{"formula": "C4H10N8NiS2", "sg": "C2/c", "xc": "r2SCAN+rVV10 shifted to the HSE06 gap", "threshold energy for direct absorption of 1 per micrometer [eV]": 4.30, "theoretical absorption edge offset above Eg [eV]": 0.00, "threshold energy for direct absorption of 10 per micrometer [eV]": 5.15, "α at 589 nm (direct transitions only) [per μm]": 0.00, "ideal PCE at 0.5 μm absorber thickness (direct transitions only) [%]": 0.0}
{"formula": "SnP2O6F2", "sg": "P-3", "xc": "r2SCAN+rVV10 shifted to the HSE06 gap", "threshold energy for direct absorption of 1 per micrometer [eV]": 7.30, "theoretical absorption edge offset above Eg [eV]": 0.66, "threshold energy for direct absorption of 10 per micrometer [eV]": 7.67, "α at 589 nm (direct transitions only) [per μm]": 0.00, "ideal PCE at 0.5 μm absorber thickness (direct transitions only) [%]": 0.0}
{"formula": "Ac6MnSi2S14", "sg": "P3", "xc": "r2SCAN+rVV10 shifted to the HSE06 gap", "threshold energy for direct absorption of 1 per micrometer [eV]": 3.38, "theoretical absorption edge offset above Eg [eV]": 0.67, "threshold energy for direct absorption of 10 per micrometer [eV]": 4.05, "α at 589 nm (direct transitions only) [per μm]": 0.00, "ideal PCE at 0.5 μm absorber thickness (direct transitions only) [%]": 3.3}
{"formula": "CoBO3", "sg": "R-3c", "xc": "r2SCAN+U shifted to the HSE06 gap", "threshold energy for direct absorption of 1 per micrometer [eV]": 3.57, "theoretical absorption edge offset above Eg [eV]": 0.32, "threshold energy for direct absorption of 10 per micrometer [eV]": 4.08, "α at 589 nm (direct transitions only) [per μm]": 0.00, "ideal PCE at 0.5 μm absorber thickness (direct transitions only) [%]": 1.2}
{"formula": "Fr3IF2", "sg": "Immm", "xc": "r2SCAN+rVV10 shifted to the HSE06 gap", "threshold energy for direct absorption of 1 per micrometer [eV]": 4.82, "theoretical absorption edge offset above Eg [eV]": 0.09, "threshold energy for direct absorption of 10 per micrometer [eV]": 5.80, "α at 589 nm (direct transitions only) [per μm]": 0.00, "ideal PCE at 0.5 μm absorber thickness (direct transitions only) [%]": 0.0}
{"formula": "BaTeF6", "sg": "Fdd2", "xc": "r2SCAN shifted to the HSE06 gap", "threshold energy for direct absorption of 1 per micrometer [eV]": 7.15, "theoretical absorption edge offset above Eg [eV]": 0.03, "threshold energy for direct absorption of 10 per micrometer [eV]": 7.24, "α at 589 nm (direct transitions only) [per μm]": 0.00, "ideal PCE at 0.5 μm absorber thickness (direct transitions only) [%]": 0.0}
{"formula": "Ba(OH)Br·2H2O", "sg": "P4/nmm", "xc": "r2SCAN+rVV10 shifted to the HSE06 gap", "threshold energy for direct absorption of 1 per micrometer [eV]": 6.50, "theoretical absorption edge offset above Eg [eV]": 0.19, "threshold energy for direct absorption of 10 per micrometer [eV]": 7.17, "α at 589 nm (direct transitions only) [per μm]": 0.00, "ideal PCE at 0.5 μm absorber thickness (direct transitions only) [%]": 0.0}
{"formula": "NH4Co(HCO2)Cl2", "sg": "C2/c", "xc": "r2SCAN+U+rVV10 shifted to the HSE06 gap", "threshold energy for direct absorption of 1 per micrometer [eV]": 4.57, "theoretical absorption edge offset above Eg [eV]": 0.09, "threshold energy for direct absorption of 10 per micrometer [eV]": 5.53, "α at 589 nm (direct transitions only) [per μm]": 0.00, "ideal PCE at 0.5 μm absorber thickness (direct transitions only) [%]": 0.0}
{"formula": "hydrodresserite (BaAl2(CO3)2(OH)4·3H2O)", "xc": "r2SCAN+rVV10 shifted to the HSE06 gap", "threshold energy for direct absorption of 1 per micrometer [eV]": 7.85, "theoretical absorption edge offset above Eg [eV]": 0.46, "threshold energy for direct absorption of 10 per micrometer [eV]": 8.34, "α at 589 nm (direct transitions only) [per μm]": 0.00, "ideal PCE at 0.5 μm absorber thickness (direct transitions only) [%]": 0.0}
{"formula": "C13H11N3O", "sg": "P-1", "xc": "r2SCAN+rVV10 shifted to the HSE06 gap", "threshold energy for direct absorption of 1 per micrometer [eV]": 3.69, "theoretical absorption edge offset above Eg [eV]": 0.12, "threshold energy for direct absorption of 10 per micrometer [eV]": 3.71, "α at 589 nm (direct transitions only) [per μm]": 0.00, "ideal PCE at 0.5 μm absorber thickness (direct transitions only) [%]": 0.6}
{"formula": "FeCrV2O8", "sg": "C2/m", "xc": "r2SCAN+U shifted to the HSE06 gap", "threshold energy for direct absorption of 1 per micrometer [eV]": 3.25, "theoretical absorption edge offset above Eg [eV]": 0.23, "threshold energy for direct absorption of 10 per micrometer [eV]": 3.56, "α at 589 nm (direct transitions only) [per μm]": 0.00, "ideal PCE at 0.5 μm absorber thickness (direct transitions only) [%]": 3.2}
{"formula": "K2NaLiS2", "sg": "Ibam", "xc": "r2SCAN shifted to the HSE06 gap", "threshold energy for direct absorption of 1 per micrometer [eV]": 3.87, "theoretical absorption edge offset above Eg [eV]": 0.06, "threshold energy for direct absorption of 10 per micrometer [eV]": 4.66, "α at 589 nm (direct transitions only) [per μm]": 0.00, "ideal PCE at 0.5 μm absorber thickness (direct transitions only) [%]": 0.1}
{"formula": "åkermanite (Ca2MgSi2O7)", "xc": "r2SCAN shifted to the HSE06 gap", "threshold energy for direct absorption of 1 per micrometer [eV]": 6.86, "theoretical absorption edge offset above Eg [eV]": 0.58, "threshold energy for direct absorption of 10 per micrometer [eV]": 7.49, "α at 589 nm (direct transitions only) [per μm]": 0.00, "ideal PCE at 0.5 μm absorber thickness (direct transitions only) [%]": 0.0}
{"formula": "MnGa4O8", "sg": "C2/m", "xc": "r2SCAN+U shifted to the HSE06 gap", "threshold energy for direct absorption of 1 per micrometer [eV]": 3.53, "theoretical absorption edge offset above Eg [eV]": 0.26, "threshold energy for direct absorption of 10 per micrometer [eV]": 3.82, "α at 589 nm (direct transitions only) [per μm]": 0.00, "ideal PCE at 0.5 μm absorber thickness (direct transitions only) [%]": 0.8}
{"formula": "CNAS (Ca3Al3NbSi2O14)", "xc": "r2SCAN shifted to the HSE06 gap", "threshold energy for direct absorption of 1 per micrometer [eV]": 5.68, "theoretical absorption edge offset above Eg [eV]": 0.09, "threshold energy for direct absorption of 10 per micrometer [eV]": 5.68, "α at 589 nm (direct transitions only) [per μm]": 0.00, "ideal PCE at 0.5 μm absorber thickness (direct transitions only) [%]": 0.0}
{"formula": "PrAlH6", "sg": "R-3m", "xc": "r2SCAN shifted to the HSE06 gap", "remark": "4f levels left out", "threshold energy for direct absorption of 1 per micrometer [eV]": 3.79, "theoretical absorption edge offset above Eg [eV]": 0.81, "threshold energy for direct absorption of 10 per micrometer [eV]": 4.06, "α at 589 nm (direct transitions only) [per μm]": 0.00, "ideal PCE at 0.5 μm absorber thickness (direct transitions only) [%]": 0.2}
{"formula": "KSr3Br7", "sg": "C2/m", "xc": "r2SCAN+rVV10 shifted to the HSE06 gap", "threshold energy for direct absorption of 1 per micrometer [eV]": 5.41, "theoretical absorption edge offset above Eg [eV]": 0.35, "threshold energy for direct absorption of 10 per micrometer [eV]": 6.24, "α at 589 nm (direct transitions only) [per μm]": 0.00, "ideal PCE at 0.5 μm absorber thickness (direct transitions only) [%]": 0.0}
{"formula": "K3CuO2", "sg": "P41212", "xc": "r2SCAN shifted to the HSE06 gap", "threshold energy for direct absorption of 1 per micrometer [eV]": 3.86, "theoretical absorption edge offset above Eg [eV]": 0.60, "threshold energy for direct absorption of 10 per micrometer [eV]": 4.44, "α at 589 nm (direct transitions only) [per μm]": 0.00, "ideal PCE at 0.5 μm absorber thickness (direct transitions only) [%]": 0.6}
{"formula": "cotunnite-type MgH2", "xc": "r2SCAN shifted to the HSE06 gap", "threshold energy for direct absorption of 1 per micrometer [eV]": 4.49, "theoretical absorption edge offset above Eg [eV]": 1.70, "threshold energy for direct absorption of 10 per micrometer [eV]": 4.97, "α at 589 nm (direct transitions only) [per μm]": 0.00, "ideal PCE at 0.5 μm absorber thickness (direct transitions only) [%]": 0.0}
{"formula": "Cs2HfCl4F2", "sg": "C2/m", "xc": "r2SCAN+rVV10 shifted to the HSE06 gap", "threshold energy for direct absorption of 1 per micrometer [eV]": 5.99, "theoretical absorption edge offset above Eg [eV]": 0.28, "threshold energy for direct absorption of 10 per micrometer [eV]": 6.05, "α at 589 nm (direct transitions only) [per μm]": 0.00, "ideal PCE at 0.5 μm absorber thickness (direct transitions only) [%]": 0.0}
{"formula": "MgAu2O4", "sg": "I41/a", "xc": "r2SCAN shifted to the HSE06 gap", "threshold energy for direct absorption of 1 per micrometer [eV]": 3.32, "theoretical absorption edge offset above Eg [eV]": 0.37, "threshold energy for direct absorption of 10 per micrometer [eV]": 3.73, "α at 589 nm (direct transitions only) [per μm]": 0.00, "ideal PCE at 0.5 μm absorber thickness (direct transitions only) [%]": 2.6}
{"formula": "Cu2Mo(NH3)4(CN)8", "sg": "Fdd2", "xc": "r2SCAN+rVV10 shifted to the HSE06 gap", "threshold energy for direct absorption of 1 per micrometer [eV]": 2.99, "theoretical absorption edge offset above Eg [eV]": 0.02, "threshold energy for direct absorption of 10 per micrometer [eV]": 5.55, "α at 589 nm (direct transitions only) [per μm]": 0.00, "ideal PCE at 0.5 μm absorber thickness (direct transitions only) [%]": 2.1}
{"formula": "LaAl(PO4)2", "sg": "P-3", "xc": "r2SCAN shifted to the HSE06 gap", "threshold energy for direct absorption of 1 per micrometer [eV]": 7.50, "theoretical absorption edge offset above Eg [eV]": 0.07, "threshold energy for direct absorption of 10 per micrometer [eV]": 7.61, "α at 589 nm (direct transitions only) [per μm]": 0.00, "ideal PCE at 0.5 μm absorber thickness (direct transitions only) [%]": 0.0}
{"formula": "CsTl3(SeO3)2", "sg": "P-3", "xc": "r2SCAN shifted to the HSE06 gap+SOC", "threshold energy for direct absorption of 1 per micrometer [eV]": 3.71, "theoretical absorption edge offset above Eg [eV]": 0.21, "threshold energy for direct absorption of 10 per micrometer [eV]": 4.06, "α at 589 nm (direct transitions only) [per μm]": 0.00, "ideal PCE at 0.5 μm absorber thickness (direct transitions only) [%]": 0.5}